Computed values

According to r2SCAN+SOC, a neutral In self-interstitial (In_i) in hexagonal InHf2N (space group P63/mmc, No. 194) (32-atom supercell) has a DOS within ~0.4 eV of E_F of 0.331 states/eV per atom.
At the optB88-vdW level, an Al atom occupying a Sn lattice site (AlSn) (site 4 of 4) in trigonal Sn4S6SeTe (space group P3m1, No. 156) (site fraction 1/16) shows a DOS within ~0.4 eV of E_F of 0.217 states/eV per atom.
At the r²SCAN level, rhombohedral Y8C3NS4 (space group R-3m, No. 166) shows a DOS within ~0.4 eV of E_F of 0.144 states/eV per atom.
At the r2SCAN+D3(BJ)-ATM level, a Cd atom occupying a Ga lattice site (CdGa) in tetragonal Ga2Ru2Sc (space group P4/mbm, No. 127) (site fraction 1/12) shows a DOS within ~0.4 eV of E_F of 0.383 states/eV per atom.
According to r2SCAN+rVV10, layered perovskite Sr2RuO4 (space group I4/mmm) has a DOS within ~0.4 eV of E_F of 0.455 states/eV per atom.
According to HSE06, a Pt atom occupying a Pd lattice site (PtPd) (4-fold site) in orthorhombic Pd3YBa2Sb4 (space group C222, No. 21) (site fraction 1/9) has a DOS within ~0.4 eV of E_F of 0.310 states/eV per atom.
According to PBEsol, L12 Al3Ti (space group Pm-3m, No. 221) has a DOS within ~0.4 eV of E_F of 0.539 states/eV per atom.
According to r²SCAN, neutral Ge on the Al site (GeAl) (site 3 of 3) in orthorhombic Al5Ge (space group Cmmm, No. 65) (36-atom supercell) has a DOS within ~0.4 eV of E_F of 0.378 states/eV per atom.
At the SOGGA11 level, a neutral H self-interstitial (H_i) in tetragonal Ca5Ge3H (space group I4/mcm, No. 140) (36-atom supercell) shows a DOS within ~0.4 eV of E_F of 0.451 states/eV per atom.
At the HSE06 level, Hf substituting for Mo (site 2 of 3) in Nb9Mo7 (space group Pm-3m) (1 in 14) shows a DOS within ~0.4 eV of E_F of 0.696 states/eV per atom.
At the r2SCAN+D3(BJ)-ATM level, an Al atom occupying a Zn lattice site (AlZn) (next to 3 In and 6 La) in trigonal InZnLa (space group P31m, No. 157) (site fraction 1/9) shows a DOS within ~0.4 eV of E_F of 0.615 states/eV per atom.
According to LDA, an I atom occupying a S lattice site (IS) in 2H-TaS2 (site fraction 1/16) (remark: doubtful: the cells may differ in a second way, such as a distortion that only some of them made, so their differences needn't come from the stated change) has a DOS within ~0.4 eV of E_F of 0.515 states/eV per atom.
According to r²SCAN, a neutral Mo vacancy defect (VMo) (site 3 of 5) in monoclinic Mo7TaN8 (space group Cm, No. 8) (32-atom supercell) has a DOS within ~0.4 eV of E_F of 0.402 states/eV per atom.
At the PBEsol level, tetragonal Au3V (space group I4/mmm, No. 139) shows a DOS within ~0.4 eV of E_F of 0.873 states/eV per atom and a largest local spin magnetic moment μ_spin of 2.200 μB.
At the LDA level, ThSi2-type YSi2 (space group I41/amd, No. 141) shows a DOS within ~0.4 eV of E_F of 0.449 states/eV per atom.
According to r2SCAN+SOC, Ag2GeSbS4 (space group Pmn21) has a DOS within ~0.4 eV of E_F of 0.114 states/eV per atom.
According to r²SCAN, rhombohedral AlAgMo3Nb3 (space group R3, No. 146) has a DOS within ~0.4 eV of E_F of 1.007 states/eV per atom.
At the r²SCAN level, a neutral Pt vacancy defect (VPt) (next to 6 Te) in trigonal PtSeTe (space group P-3m1, No. 164) (36-atom supercell) shows a DOS within ~0.4 eV of E_F of 0.382 states/eV per atom.
At the SOGGA level, NiRh2O4 (space group I41/amd) shows a DOS within ~0.4 eV of E_F of 0.614 states/eV per atom, a spin polarization near the Fermi level of -64.01 % and a largest local spin magnetic moment μ_spin of 1.280 μB.
According to SOGGA, a W atom occupying a vanadium lattice site (W_V) (site 4 of 4) in cubic RhV15 (space group Pm-3m, No. 221) (site fraction 1/30) has a DOS within ~0.4 eV of E_F of 1.386 states/eV per atom.
At the PBEsol level, Cr substituting for Mn (next to 4 Al and 8 Mn) in Mn2FeAl (space group P4mm) (1 in 16) (remark: doubtful) shows a DOS within ~0.4 eV of E_F of 0.960 states/eV per atom, a spin polarization near the Fermi level of 1.80 %, a net spin magnetization integrated over the cell of 11.74 μB and a largest local spin magnetic moment μ_spin of 1.663 μB.
According to optB88-vdW, trigonal Sn2NbS3Se3 (space group P3m1, No. 156) has a DOS within ~0.4 eV of E_F of 0.254 states/eV per atom.
According to PBEsol, La2Al2PbGe3 (space group P3m1) has a DOS within ~0.4 eV of E_F of 0.518 states/eV per atom, a G_Hill of 20.04 GPa, a Young's modulus (Voigt–Reuss–Hill average) of 54.43 GPa, a maximum zone-centre vibrational frequency of the computational cell of 285.8 1/cm, a mixing energy relative to LaAlGe2 and LaAlPb2 in the P-3m1 structure of 39.43 meV per atom and a Poisson's ratio (Hill) of 0.358.
According to vdW-DF3-opt1, trigonal MoTa4Si3C8 (space group P3m1, No. 156) has a DOS within ~0.4 eV of E_F of 0.430 states/eV per atom.